DFT results

## bismuth niobate (No. 52)
MPB, on r2SCAN with the gap of HSE06 results
minimum waveguide pitch (two guides, λ = 450 nm): 567 nm

## AlBe$_{3}$PSe$_{3}$ (No. 160)
MPB, on r2SCAN with the gap of HSE06 results
minimum waveguide pitch (two guides, λ = 450 nm): 498 nm

## LuI3 (R-3c)
MPB, on r2SCAN with the gap of HSE06 results
minimum waveguide pitch (two guides, λ = 450 nm): 603 nm